Computed values

We ran r²SCAN+rVV10 on In- and Nb-codoped o-HfO2 (Pca2₁), In at 12.5% and Nb at 12.5% of the cation sublattice (0 GPa, Hf24In4Nb4O64 quasirandom supercell, single configuration) (remark: not checked against measurements) and found that its tr(ε_∞)/3 is 4.94.